Relaxed structures from a DFT study of Mo(C6H6) adsorbed on Mo(110) precovered with 11.4 O per nm²

They can include metastable forms and reference structures, such as a clean host or a free molecule. Learned potentials proposed many of the starting structures, and made any amorphous part.

A slab (C6H6Mo101O20), relaxed in rev-vdW-DF2 with the first 50 atoms held:
133
Lattice="13.6343 0 0 -4.5448 12.8545 0 0 0 25" pbc="T T F"
Mo 0 0 6
Mo 2.727 0 6
Mo 5.454 0 6
Mo 8.181 0 6
Mo 10.907 0 6
Mo -0.909 2.571 6
Mo 1.818 2.571 6
Mo 4.545 2.571 6
Mo 7.272 2.571 6
Mo 9.998 2.571 6
Mo -1.818 5.142 6
Mo 0.909 5.142 6
Mo 3.636 5.142 6
Mo 6.363 5.142 6
Mo 9.089 5.142 6
Mo -2.727 7.713 6
Mo 0 7.713 6
Mo 2.727 7.713 6
Mo 5.454 7.713 6
Mo 8.181 7.713 6
Mo -3.636 10.284 6
Mo -0.909 10.284 6
Mo 1.818 10.284 6
Mo 4.545 10.284 6
Mo 7.272 10.284 6
Mo 0.909 1.286 8.226
Mo 3.636 1.286 8.226
Mo 6.363 1.286 8.226
Mo 9.089 1.286 8.226
Mo 11.816 1.286 8.226
Mo 0 3.856 8.226
Mo 2.727 3.856 8.226
Mo 5.454 3.856 8.226
Mo 8.181 3.856 8.226
Mo 10.907 3.856 8.226
Mo -0.909 6.427 8.226
Mo 1.818 6.427 8.226
Mo 4.545 6.427 8.226
Mo 7.272 6.427 8.226
Mo 9.999 6.427 8.226
Mo -1.818 8.998 8.226
Mo 0.909 8.998 8.226
Mo 3.636 8.998 8.226
Mo 6.363 8.998 8.226
Mo 9.089 8.998 8.226
Mo -2.727 11.569 8.226
Mo 0 11.569 8.226
Mo 2.727 11.569 8.226
Mo 5.454 11.569 8.226
Mo 8.181 11.569 8.226
Mo 8.17 0.039 10.435
Mo 2.697 0.054 10.447
Mo 12.745 2.495 10.435
Mo 1.8 2.588 10.443
Mo 7.263 2.601 10.449
Mo 9.995 2.561 10.43
Mo -1.796 5.114 10.446
Mo 0.886 5.152 10.45
Mo 1.784 10.368 10.425
Mo 5.422 0.095 10.453
Mo 4.511 2.659 10.46
Mo 9.082 5.127 10.45
Mo 3.611 5.215 10.461
Mo 6.349 5.163 10.461
Mo -2.712 7.683 10.528
Mo -0.044 7.744 10.495
Mo 5.445 7.729 10.465
Mo 8.171 7.683 10.454
Mo 2.699 7.793 10.45
Mo 9.992 10.246 10.478
Mo -0.963 10.33 10.491
Mo 4.536 10.312 10.463
Mo 7.27 10.265 10.452
Mo 6.358 12.848 10.468
Mo 9.091 12.798 10.465
Mo 10.992 3.744 12.536
Mo 6.226 1.419 12.648
Mo 0.811 9.414 12.631
Mo 5.344 11.546 12.634
Mo 0.878 0.962 12.678
Mo 11.739 1.203 12.698
Mo 9.039 1.27 12.733
Mo 3.456 1.653 12.658
Mo 0.05 3.549 12.659
Mo 8.18 3.849 12.685
Mo 5.42 3.978 12.738
Mo 2.628 4.248 12.668
Mo 9.959 6.292 12.683
Mo 7.201 6.435 12.721
Mo 4.464 6.579 12.727
Mo 1.74 6.823 12.657
Mo 8.986 8.877 12.672
Mo 6.263 9.001 12.711
Mo 3.529 9.145 12.722
Mo 2.592 11.715 12.668
Mo -0.158 11.976 12.672
Mo -0.788 6.051 12.779
Mo -2.665 11.143 12.791
Mo 8.058 11.48 12.758
Mo -1.674 8.588 12.981
O 1.747 2.59 13.654
O 0.872 5.164 13.679
O 0.124 7.769 13.715
O -0.777 10.304 13.728
O -1.927 12.819 13.672
O 13.062 0.2 13.923
O 4.963 2.353 13.896
O 9.709 4.569 13.933
O 6.895 4.769 13.917
O 4.05 4.945 13.909
O -2.197 6.875 13.932
O 8.681 7.241 13.893
O 5.906 7.39 13.927
O 3.136 7.54 13.929
O -3.173 9.564 13.884
O 7.706 9.89 13.894
O 4.991 9.999 13.9
O 2.216 10.114 13.908
O 4.052 12.485 13.856
O 1.314 12.701 13.882
Mo 10.096 2.692 14.667
H 5.595 12.573 15.755
H 7.915 0.82 15.903
C 10.079 0.761 16.067
C 8.813 1.388 16.14
H 12.236 1.037 16.164
C 11.262 1.507 16.295
C 8.718 2.755 16.55
H 7.746 3.248 16.589
C 11.162 2.86 16.741
H 12.066 3.44 16.927
C 9.891 3.458 16.906
H 9.825 4.51 17.186

A slab (C6H6Mo101O20), relaxed in rev-vdW-DF2 with the first 50 atoms held:
133
Lattice="13.6343 0 0 -4.5448 12.8545 0 0 0 25" pbc="T T F"
Mo 0 0 6
Mo 2.727 0 6
Mo 5.454 0 6
Mo 8.181 0 6
Mo 10.907 0 6
Mo -0.909 2.571 6
Mo 1.818 2.571 6
Mo 4.545 2.571 6
Mo 7.272 2.571 6
Mo 9.998 2.571 6
Mo -1.818 5.142 6
Mo 0.909 5.142 6
Mo 3.636 5.142 6
Mo 6.363 5.142 6
Mo 9.089 5.142 6
Mo -2.727 7.713 6
Mo 0 7.713 6
Mo 2.727 7.713 6
Mo 5.454 7.713 6
Mo 8.181 7.713 6
Mo -3.636 10.284 6
Mo -0.909 10.284 6
Mo 1.818 10.284 6
Mo 4.545 10.284 6
Mo 7.272 10.284 6
Mo 0.909 1.286 8.226
Mo 3.636 1.286 8.226
Mo 6.363 1.286 8.226
Mo 9.089 1.286 8.226
Mo 11.816 1.286 8.226
Mo 0 3.856 8.226
Mo 2.727 3.856 8.226
Mo 5.454 3.856 8.226
Mo 8.181 3.856 8.226
Mo 10.907 3.856 8.226
Mo -0.909 6.427 8.226
Mo 1.818 6.427 8.226
Mo 4.545 6.427 8.226
Mo 7.272 6.427 8.226
Mo 9.999 6.427 8.226
Mo -1.818 8.998 8.226
Mo 0.909 8.998 8.226
Mo 3.636 8.998 8.226
Mo 6.363 8.998 8.226
Mo 9.089 8.998 8.226
Mo -2.727 11.569 8.226
Mo 0 11.569 8.226
Mo 2.727 11.569 8.226
Mo 5.454 11.569 8.226
Mo 8.181 11.569 8.226
Mo 8.169 0.032 10.442
Mo 2.691 0.053 10.441
Mo 5.423 0.098 10.449
Mo 12.74 2.511 10.428
Mo 7.259 2.607 10.442
Mo 10.004 2.551 10.447
Mo 9.078 5.124 10.446
Mo 2.693 7.793 10.449
Mo 1.782 10.369 10.426
Mo 10.899 -0.001 10.49
Mo 1.785 2.6 10.451
Mo 4.505 2.659 10.454
Mo -1.795 5.113 10.453
Mo 0.879 5.164 10.451
Mo 3.606 5.22 10.462
Mo 6.343 5.168 10.457
Mo -2.709 7.683 10.521
Mo 5.443 7.74 10.468
Mo 8.172 7.686 10.451
Mo -0.045 7.75 10.495
Mo 10.012 10.24 10.464
Mo -0.955 10.339 10.477
Mo 4.53 10.314 10.46
Mo 7.261 10.275 10.477
Mo 9.088 12.801 10.451
Mo 10.972 3.728 12.548
Mo 6.216 1.423 12.638
Mo 0.805 9.415 12.631
Mo 0.902 0.924 12.674
Mo 8.963 1.31 12.729
Mo 3.466 1.692 12.674
Mo 0.015 3.507 12.677
Mo 8.165 3.865 12.686
Mo 5.413 3.995 12.731
Mo 2.609 4.25 12.669
Mo 9.955 6.291 12.675
Mo 7.191 6.447 12.715
Mo 4.453 6.583 12.727
Mo 1.733 6.827 12.653
Mo 8.989 8.855 12.671
Mo 6.251 9.013 12.725
Mo 3.533 9.164 12.719
Mo 8.117 11.45 12.664
Mo 5.324 11.576 12.699
Mo 2.59 11.727 12.673
Mo -0.175 11.979 12.657
Mo 11.729 1.158 12.751
Mo -0.79 6.04 12.79
Mo -2.726 11.187 12.804
Mo -1.679 8.599 12.976
O 1.737 2.568 13.649
O 2.601 0.003 13.655
O 0.866 5.146 13.671
O 0.117 7.768 13.714
O -0.778 10.306 13.719
O 4.951 2.364 13.891
O 9.698 4.587 13.927
O 6.882 4.782 13.92
O 4.039 4.949 13.906
O -2.2 6.884 13.918
O 8.672 7.228 13.893
O 5.898 7.395 13.927
O 3.13 7.549 13.921
O -3.187 9.573 13.881
O 7.734 9.867 13.868
O 4.966 9.979 13.931
O 2.21 10.128 13.903
O 6.815 12.384 13.886
O 4.009 12.538 13.886
O 1.29 12.711 13.873
Mo 10.024 2.715 14.681
H 7.686 0.993 15.859
H 5.321 12.644 15.854
C 9.83 0.838 16.145
C 8.598 1.526 16.126
H 11.989 1.01 16.357
C 11.036 1.535 16.407
H 7.604 3.456 16.434
C 8.548 2.913 16.473
C 10.981 2.905 16.811
C 9.736 3.568 16.878
H 11.9 3.447 17.033
H 9.706 4.633 17.116

A slab (C6H6Mo101O20, net moment 0.9 μB), relaxed in rev-vdW-DF2 with the first 50 atoms held:
133
Lattice="13.6343 0 0 -4.5448 12.8545 0 0 0 25" pbc="T T F"
Mo 0 0 6
Mo 2.727 0 6
Mo 5.454 0 6
Mo 8.181 0 6
Mo 10.907 0 6
Mo -0.909 2.571 6
Mo 1.818 2.571 6
Mo 4.545 2.571 6
Mo 7.272 2.571 6
Mo 9.998 2.571 6
Mo -1.818 5.142 6
Mo 0.909 5.142 6
Mo 3.636 5.142 6
Mo 6.363 5.142 6
Mo 9.089 5.142 6
Mo -2.727 7.713 6
Mo 0 7.713 6
Mo 2.727 7.713 6
Mo 5.454 7.713 6
Mo 8.181 7.713 6
Mo -3.636 10.284 6
Mo -0.909 10.284 6
Mo 1.818 10.284 6
Mo 4.545 10.284 6
Mo 7.272 10.284 6
Mo 0.909 1.286 8.226
Mo 3.636 1.286 8.226
Mo 6.363 1.286 8.226
Mo 9.089 1.286 8.226
Mo 11.816 1.286 8.226
Mo 0 3.856 8.226
Mo 2.727 3.856 8.226
Mo 5.454 3.856 8.226
Mo 8.181 3.856 8.226
Mo 10.907 3.856 8.226
Mo -0.909 6.427 8.226
Mo 1.818 6.427 8.226
Mo 4.545 6.427 8.226
Mo 7.272 6.427 8.226
Mo 9.999 6.427 8.226
Mo -1.818 8.998 8.226
Mo 0.909 8.998 8.226
Mo 3.636 8.998 8.226
Mo 6.363 8.998 8.226
Mo 9.089 8.998 8.226
Mo -2.727 11.569 8.226
Mo 0 11.569 8.226
Mo 2.727 11.569 8.226
Mo 5.454 11.569 8.226
Mo 8.181 11.569 8.226
Mo 2.725 0.049 10.431
Mo 1.816 2.614 10.448
Mo -1.797 5.134 10.438
Mo 3.622 5.151 10.443
Mo 5.475 7.688 10.442
Mo -0.004 7.752 10.435
Mo -3.592 10.259 10.448
Mo -0.914 10.329 10.431
Mo -4.486 12.817 10.433
Mo 5.451 0.002 10.486
Mo 7.283 2.532 10.462
Mo 10.032 2.487 10.453
Mo -0.859 2.551 10.482
Mo 4.548 2.585 10.472
Mo 6.375 5.107 10.451
Mo 9.118 5.062 10.456
Mo 0.89 5.169 10.474
Mo 8.216 7.631 10.471
Mo -2.689 7.696 10.459
Mo 2.718 7.711 10.487
Mo 7.312 10.211 10.462
Mo 1.82 10.279 10.484
Mo 4.567 10.252 10.47
Mo 3.655 12.813 10.467
Mo 6.427 12.78 10.477
Mo 12.014 0.963 12.637
Mo 4.637 6.391 12.642
Mo 9.21 1.091 12.718
Mo 6.472 1.262 12.732
Mo 3.696 1.434 12.658
Mo 1.027 1.53 12.707
Mo 10.964 3.445 12.669
Mo 8.262 3.663 12.729
Mo 5.541 3.824 12.705
Mo 2.755 4.031 12.713
Mo -0.082 4.078 12.681
Mo 10.119 5.99 12.689
Mo 7.403 6.234 12.721
Mo 1.798 6.611 12.687
Mo -0.905 6.668 12.671
Mo 9.226 8.559 12.701
Mo 6.489 8.806 12.742
Mo 3.746 9.001 12.714
Mo -1.806 9.246 12.655
Mo 0.901 9.165 12.676
Mo 8.335 11.135 12.662
Mo 5.604 11.399 12.736
Mo 2.845 11.556 12.722
Mo 0.001 11.724 12.67
Mo -2.717 11.832 12.663
O -4.488 12.837 13.635
O -1.697 5.001 13.667
O -2.593 7.615 13.656
O -3.512 10.206 13.651
O 10.613 0.19 13.876
O 7.76 0.313 13.941
O 4.951 0.452 13.875
O 9.613 2.711 13.928
O 6.815 2.886 13.944
O 4.037 3.019 13.891
O 1.241 3.153 13.863
O 8.708 5.281 13.938
O 7.813 7.843 13.947
O 2.22 8.206 13.877
O 6.93 10.422 13.926
O 4.134 10.602 13.932
O 1.307 10.758 13.862
O 5.874 5.487 14.002
O 3.108 5.671 13.998
O 5.015 7.998 13.99
Mo 4.526 6.452 15.352
H 7.066 5.845 16.84
H 5.313 4.022 16.869
C 5.018 5.063 17
C 6.02 6.107 17.003
H 6.391 8.241 16.969
H 3.942 8.852 16.977
H 2.889 4.629 17.149
C 5.639 7.459 17.082
C 4.245 7.808 17.059
C 3.648 5.411 17.178
C 3.252 6.776 17.182
H 2.195 7.041 17.181

A slab (C6H6Mo101O20), relaxed in rev-vdW-DF2 with the first 50 atoms held:
133
Lattice="13.6343 0 0 -4.5448 12.8545 0 0 0 25" pbc="T T F"
Mo 0 0 6
Mo 2.727 0 6
Mo 5.454 0 6
Mo 8.181 0 6
Mo 10.907 0 6
Mo -0.909 2.571 6
Mo 1.818 2.571 6
Mo 4.545 2.571 6
Mo 7.272 2.571 6
Mo 9.998 2.571 6
Mo -1.818 5.142 6
Mo 0.909 5.142 6
Mo 3.636 5.142 6
Mo 6.363 5.142 6
Mo 9.089 5.142 6
Mo -2.727 7.713 6
Mo 0 7.713 6
Mo 2.727 7.713 6
Mo 5.454 7.713 6
Mo 8.181 7.713 6
Mo -3.636 10.284 6
Mo -0.909 10.284 6
Mo 1.818 10.284 6
Mo 4.545 10.284 6
Mo 7.272 10.284 6
Mo 0.909 1.286 8.226
Mo 3.636 1.286 8.226
Mo 6.363 1.286 8.226
Mo 9.089 1.286 8.226
Mo 11.816 1.286 8.226
Mo 0 3.856 8.226
Mo 2.727 3.856 8.226
Mo 5.454 3.856 8.226
Mo 8.181 3.856 8.226
Mo 10.907 3.856 8.226
Mo -0.909 6.427 8.226
Mo 1.818 6.427 8.226
Mo 4.545 6.427 8.226
Mo 7.272 6.427 8.226
Mo 9.999 6.427 8.226
Mo -1.818 8.998 8.226
Mo 0.909 8.998 8.226
Mo 3.636 8.998 8.226
Mo 6.363 8.998 8.226
Mo 9.089 8.998 8.226
Mo -2.727 11.569 8.226
Mo 0 11.569 8.226
Mo 2.727 11.569 8.226
Mo 5.454 11.569 8.226
Mo 8.181 11.569 8.226
Mo 2.701 0.049 10.437
Mo 8.17 0.028 10.437
Mo 12.73 2.507 10.436
Mo 9.084 5.13 10.429
Mo 8.18 7.69 10.437
Mo -3.613 10.234 10.447
Mo 7.253 10.272 10.443
Mo 1.778 10.374 10.435
Mo 10.905 0.003 10.476
Mo 5.421 0.098 10.461
Mo 1.784 2.592 10.454
Mo 7.259 2.598 10.458
Mo 10.01 2.566 10.456
Mo 4.515 2.656 10.468
Mo -1.802 5.114 10.469
Mo 0.874 5.161 10.454
Mo 3.608 5.222 10.462
Mo 6.354 5.161 10.457
Mo -2.718 7.685 10.541
Mo -0.059 7.747 10.5
Mo 5.444 7.739 10.468
Mo 2.689 7.798 10.453
Mo -0.957 10.336 10.483
Mo 4.525 10.318 10.454
Mo 9.088 12.79 10.461
Mo 9.004 1.22 12.645
Mo 10.947 3.715 12.574
Mo 0.789 9.426 12.64
Mo 8.152 11.466 12.552
Mo 0.938 0.962 12.656
Mo 6.258 1.464 12.746
Mo 3.497 1.708 12.689
Mo 0.004 3.535 12.668
Mo 8.134 3.853 12.707
Mo 5.361 4.029 12.728
Mo 2.594 4.261 12.679
Mo 9.933 6.271 12.691
Mo 7.191 6.42 12.706
Mo 4.432 6.583 12.73
Mo 1.714 6.838 12.652
Mo 8.935 8.904 12.652
Mo 6.256 8.97 12.655
Mo 3.519 9.162 12.718
Mo 5.391 11.529 12.703
Mo 2.603 11.733 12.691
Mo -0.153 12.001 12.669
Mo 11.746 1.179 12.758
Mo -0.822 6.063 12.796
Mo -2.722 11.219 12.797
Mo -1.7 8.613 12.971
O 2.6 0.027 13.662
O 1.723 2.605 13.658
O 0.836 5.16 13.678
O 0.104 7.777 13.718
O -0.807 10.325 13.717
O 4.921 2.403 13.933
O 6.838 4.8 13.923
O 4.009 4.972 13.924
O -2.23 6.921 13.929
O 8.648 7.283 13.862
O 5.91 7.411 13.9
O 3.114 7.55 13.925
O -3.249 9.611 13.857
O 5.024 9.926 13.908
O 2.215 10.127 13.907
O 6.928 12.332 13.858
O 4.079 12.485 13.893
O 1.288 12.693 13.907
O 7.84 2.229 14.013
O 9.668 4.584 13.968
Mo 9.825 2.658 14.755
H 12.429 1.17 15.553
C 11.522 1.661 15.905
H 5.793 12.684 15.939
H -1.185 3.644 16.079
C 10.361 0.885 16.204
C 11.549 3.055 16.254
H 8.269 0.954 16.733
C 9.197 1.523 16.663
C 10.395 3.661 16.802
C 9.193 2.931 16.956
H 10.393 4.737 16.983
H 8.283 3.422 17.298

A slab (Mo100O20), relaxed in rev-vdW-DF2 with the first 50 atoms held:
120
Lattice="13.6343 0 0 -4.5448 12.8545 0 0 0 25" pbc="T T F"
Mo 0 0 6
Mo 2.727 0 6
Mo 5.454 0 6
Mo 8.181 0 6
Mo 10.907 0 6
Mo -0.909 2.571 6
Mo 1.818 2.571 6
Mo 4.545 2.571 6
Mo 7.272 2.571 6
Mo 9.998 2.571 6
Mo -1.818 5.142 6
Mo 0.909 5.142 6
Mo 3.636 5.142 6
Mo 6.363 5.142 6
Mo 9.089 5.142 6
Mo -2.727 7.713 6
Mo 0 7.713 6
Mo 2.727 7.713 6
Mo 5.454 7.713 6
Mo 8.181 7.713 6
Mo -3.636 10.284 6
Mo -0.909 10.284 6
Mo 1.818 10.284 6
Mo 4.545 10.284 6
Mo 7.272 10.284 6
Mo 0.909 1.286 8.226
Mo 3.636 1.286 8.226
Mo 6.363 1.286 8.226
Mo 9.089 1.286 8.226
Mo 11.816 1.286 8.226
Mo 0 3.856 8.226
Mo 2.727 3.856 8.226
Mo 5.454 3.856 8.226
Mo 8.181 3.856 8.226
Mo 10.907 3.856 8.226
Mo -0.909 6.427 8.226
Mo 1.818 6.427 8.226
Mo 4.545 6.427 8.226
Mo 7.272 6.427 8.226
Mo 9.999 6.427 8.226
Mo -1.818 8.998 8.226
Mo 0.909 8.998 8.226
Mo 3.636 8.998 8.226
Mo 6.363 8.998 8.226
Mo 9.089 8.998 8.226
Mo -2.727 11.569 8.226
Mo 0 11.569 8.226
Mo 2.727 11.569 8.226
Mo 5.454 11.569 8.226
Mo 8.181 11.569 8.226
Mo 2.693 0.051 10.438
Mo -0.889 2.518 10.408
Mo 1.785 2.6 10.448
Mo 7.242 2.619 10.425
Mo 10.004 2.563 10.445
Mo 2.691 7.799 10.45
Mo 1.79 10.383 10.435
Mo 9.092 12.797 10.439
Mo 10.907 0.002 10.472
Mo 5.423 0.1 10.455
Mo 8.173 0.055 10.46
Mo 4.503 2.66 10.455
Mo 9.068 5.121 10.457
Mo 11.83 5.088 10.499
Mo 0.874 5.17 10.458
Mo 3.602 5.224 10.461
Mo 6.338 5.172 10.458
Mo -2.713 7.677 10.523
Mo -0.052 7.749 10.492
Mo 5.438 7.744 10.469
Mo 8.168 7.687 10.454
Mo 10.011 10.239 10.469
Mo -0.957 10.335 10.478
Mo 4.532 10.32 10.467
Mo 7.26 10.276 10.479
Mo 11.764 1.163 12.636
Mo 8.907 1.297 12.628
Mo 10.942 3.675 12.574
Mo 0.796 9.421 12.636
Mo 0.907 0.92 12.657
Mo 6.223 1.444 12.655
Mo 3.458 1.697 12.671
Mo 0.027 3.51 12.665
Mo 8.162 3.839 12.66
Mo 5.401 3.998 12.726
Mo 2.612 4.254 12.668
Mo 9.953 6.29 12.68
Mo 7.189 6.45 12.714
Mo 4.451 6.59 12.727
Mo 1.729 6.84 12.655
Mo 8.988 8.859 12.672
Mo 6.249 9.024 12.728
Mo 3.524 9.176 12.725
Mo 8.104 11.457 12.659
Mo 5.314 11.584 12.719
Mo 2.58 11.733 12.71
Mo -0.178 11.988 12.654
Mo -0.794 6.031 12.828
Mo -2.723 11.175 12.809
Mo -1.687 8.594 12.976
O 2.589 0.002 13.646
O 1.723 2.572 13.635
O 0.867 5.145 13.665
O 0.112 7.777 13.718
O -0.799 10.316 13.715
O 9.675 4.561 13.818
O 6.787 12.489 13.839
O 4.936 2.371 13.884
O 6.884 4.775 13.887
O 4.035 4.961 13.903
O -2.201 6.88 13.928
O 8.663 7.232 13.887
O 5.899 7.402 13.923
O 3.126 7.555 13.92
O -3.191 9.567 13.885
O 7.733 9.889 13.866
O 4.959 9.994 13.936
O 2.198 10.137 13.915
O 4.024 12.64 13.885
O 1.27 12.728 13.875
